Simulation summary

Tb3Pd3Ga8 in Cmcm | DFT (r2SCAN) | shear modulus μ: 49 GPa | elastic modulus: 126 GPa
Co4GeP3 in Pm, monoclinic | DFT (r2SCAN) | shear modulus μ: 118 GPa | elastic modulus: 295 GPa
Ba3TeS2 in P-3m1 | r²SCAN+rVV10 | shear modulus μ: 23 GPa | elastic modulus: 59 GPa
NH4Mo5S10·2NH3 in Pm, monoclinic | r²SCAN+rVV10 | shear modulus μ: 16 GPa | elastic modulus: 41 GPa